LC-ωPBE predicts that GdMgAsO (space group P4/nmm) has a maximum local spin moment of 6.812 Bohr magnetons.
SCAN gives CsCrTe2 (space group R3m) (P = 1.5 GPa) a maximum local spin moment of 3.027 Bohr magnetons.
DFT (PBEsol) gives Pd2CrTe4 (space group C2/m) (moments aligned in the same direction) a maximum local spin moment of 2.590 Bohr magnetons, a DOS within ~0.4 eV of EF of 0.606 states/eV per atom and a spin polarization near the Fermi level of 6.07 %.
PBEsol+U gives Mg2MnWO6 (space group P21/c) (magnetic moments reversed on every other (001) plane) a maximum local spin moment of 4.565 Bohr magnetons.
DFT (PBEsol) predicts that ScMnBr5 (space group C2/c) (remark: doubtful) has a maximum local spin moment of 4.298 Bohr magnetons.
hybrid DFT (HSE06) gives BaCrS2 (space group P4/nmm) (+3% (001) biaxial strain, out-of-plane dimension fixed) a maximum local spin moment of 3.573 Bohr magnetons.
DFT (PBEsol) gives IrPt4Ag3 (space group P3m1) (biaxial ε∥ = +0.5%, (0001) plane) (remark: doubtful) a maximum local spin moment of 0.140 Bohr magnetons.
HSE06+D3(BJ) gives PtNO2F6 (space group Cmmm) (uniaxial strain ∥ [010]: -1.6%) a maximum local spin moment of 0.570 Bohr magnetons.
PBE+U predicts that Ba3Ni2Ge4O14 (space group C2) has a maximum local spin moment of 1.830 Bohr magnetons.
optB88-vdW gives Ni2ZrSnO6 (space group R3) (FM) a maximum local spin moment of 1.560 Bohr magnetons.
r2SCAN+SOC gives RaMoF6 (space group R-3m) a maximum local spin moment of 1.697 Bohr magnetons and a max. abs. orbital moment on a single atom of 0.137 Bohr magnetons.
HSE06+D3(BJ) gives TaTiVSnS8 (space group P2/m) a maximum local spin moment of 1.825 Bohr magnetons.
hybrid DFT (HSE06) predicts that Ag3MnF7 (space group Cm) has a maximum local spin moment of 2.917 Bohr magnetons.
vdW-DF gives CuAs2O6 (space group P-1) (-2.4% strain along the [010] axis, no transverse cell relaxation) a maximum local spin moment of 0.560 Bohr magnetons.
BLYP gives Ba2ScFeO6 (space group P4/mmm) (spins up-up-down) a maximum local spin moment of 2.570 Bohr magnetons.
mBJ gives monoclinic ferric niobate (space group P2/c) a maximum local spin moment of 4.160 Bohr magnetons.
BEEF-vdW gives Ti7In4 (space group R-3m) (uniaxial strain ∥ [0001]: +1%) (remark: doubtful) a maximum local spin moment of 0.609 Bohr magnetons.
hybrid DFT (HSE06) predicts that CrAsSe (space group Pca21) (↑↑↓↓) has a maximum local spin moment of 3.140 Bohr magnetons.
PBEsol+U predicts that CuMnGaS3 (space group P1) (90° spin spiral) has a maximum local spin moment of 4.178 Bohr magnetons and a ΔE vs. the calculation with initially parallel spins of -3.043 meV per Mn atom.
When unstrained MnS2 (pyrite, Pa-3) is measured, the ordered moment is 5 μB (for Mn). DFT (r2SCAN) predicts that manganese disulphide (MnS2) (space group Fd-3m) (fixed TiS2 cell) has a maximum local spin moment of 3.275 Bohr magnetons.
HSE06+D3(BJ) gives vanadium trichloride (VCl3) (space group C2/c) (P = 2 GPa) a maximum local spin moment of 1.915 Bohr magnetons.
r2SCAN-L gives TaMnIr2 (space group Pmmm) (biaxial ε∥ = +1.5%, (001) plane) (remark: not the ground state; doubtful: the cells may be in different spin or electronic states, so their differences needn't come from the stated change) a maximum local spin moment of 2.347 Bohr magnetons.
mTASK gives RbCoBiCl6 (space group P312) (FM) a maximum local spin moment of 2.783 Bohr magnetons.
N12-SX predicts that Sn2MnTe4 (space group C2/m) (moments aligned in the same direction) has a maximum local spin moment of 3.819 Bohr magnetons.
HISS predicts that C36H22Br3N10 (space group P-1) has a maximum local spin moment of 0.122 Bohr magnetons.
DFT (PBEsol) gives spinel cobalt(II) chromite (remark: not the ground state) a maximum local spin moment of 2.829 Bohr magnetons.
DFT (r2SCAN) gives H6VO3F3 (space group R3m) (P = 6 GPa) a maximum local spin moment of 1.532 Bohr magnetons.
HISS predicts that Pt2FeNi2Si2 (space group C2/m) (moments aligned in the same direction) (remark: doubtful: the cells may be in different spin or electronic states, so their differences needn't come from the stated change) has a maximum local spin moment of 3.178 Bohr magnetons.
hybrid DFT (HSE06) gives ScMnAsO (space group P4/nmm) (spins up-up-down-down) a maximum local spin moment of 3.769 Bohr magnetons.
PBEsol+U+SOC gives uranium(V,VI) oxide (U3O8) (space group Cmmm) (initial structure: C222) a maximum local spin moment of 0.802 Bohr magnetons and a max. abs. orbital moment on a single atom of 1.272 Bohr magnetons.
DFT (PBEsol) gives Pb4MnSe2Te3 (space group I4mm) (remark: not the ground state) a maximum local spin moment of 4.376 Bohr magnetons.
DFT (LDA) gives alpha-oxygen (+2% strain along the [010] axis, no transverse cell relaxation) a maximum local spin moment of 1.000 Bohr magnetons.